Task: estimate the r2SCAN+rVV10 result for SiMe2Cl2 adsorbed on hydroxylated monoclinic ZrO2(-111), with 4.5 bridging OH per nm² (intact molecule, surface coverage 0.75 nm^-2) (remark: partly dissociated, with a bond stretched by over 18%; at best metastable, as a reacted form is lower in r2SCAN+rVV10; a bond of the surface opens).
Answer: min. d(Cl–Zr), adsorbate Cl to surface Zr 2.58 Å, min. d(Si–O), adsorbate Si to surface O 1.86 Å, shortest O-H···Cl hydrogen bond length, from surface H to acceptor Cl 2.17 Å, maximum adsorption-induced Si–Cl bond length change 0.377 Å and maximum adsorption-induced Si–C bond length change 0.077 Å